DFT results

Task: estimate the r2SCAN+rVV10 result for one H2O molecule in CH2-bridged OSG (SiCOH) with CH2 at 25% of the bridging sites (modeled as Si32C16O48H32) (TS geometry, bottleneck site of one supercell, within a ring formed by 9 Si, 1 C and 8 O atoms, centred 2.16 Å from the closest atom of the undistorted network, shortest contact H···O = 1.68 Å) (remark: the glass is a bond-switching model).
Answer: sum of the net Bader charges of the molecule's atoms -0.02 e, largest bond distance within the molecule 0.969 angstrom, greatest distance moved by any atom of the glass 0.36 angstrom and distortion energy of the glass matrix 0.41 eV

Task: estimate the r2SCAN+rVV10 result for one H2O molecule in densified SiO2 glass (guest at the saddle point in one glass model's migration bottleneck, inside a ring with 7 Si and 7 O members, centred 2.16 Å from the nearest atom before gas insertion, tightest contact H to O 1.87 Å) (remark: the glass is a bond-switching model; a lower path may be missing).
Answer: sum of the net Bader charges of the molecule's atoms 0.00 e, largest bond distance within the molecule 0.967 angstrom, greatest distance moved by any atom of the glass 0.36 angstrom and distortion energy of the glass matrix 0.51 eV

Task: estimate the r2SCAN+rVV10 result for one triplet O2 molecule in B- and P-doped silica glass with B:P:Si = 3:2:14 (simulated as Si28B6P4O75) (static structure, most stable location in one simulation box, center-to-nearest-atom distance in undisturbed glass: 3.01 Å, shortest O···O contact: 3.05 Å) (remark: the glass is a bond-switching model; the search can miss sites where the gas takes an electron or reacts).
Answer: sum of the net Bader charges of the molecule's atoms -0.02 e, molecular spin population as a fraction of that of the isolated molecule 0.99, bond length of the molecule 1.226 angstrom, greatest distance moved by any atom of the glass 0.07 angstrom and distortion energy of the glass matrix 0.00 eV

Q: What does r2SCAN+rVV10 give for one HF molecule in silicon oxycarbide (amorphous, 9 at% C, 0 at% H, model formula Si42C10O64) (TS geometry, bottleneck site of one supercell, within a ring formed by 8 Si, 2 C and 6 O atoms, centred 1.92 Å from the closest atom of the undistorted network, shortest contact H···O = 1.54 Å) (remark: the glass is a bond-switching model; for the intact gas, which may also react with the glass)?
A: The sum of the net Bader charges of the molecule's atoms is -0.04 e, the bond length of the molecule is 0.973 angstrom, the greatest distance moved by any atom of the glass is 0.37 angstrom and the distortion energy of the glass matrix is 0.84 eV.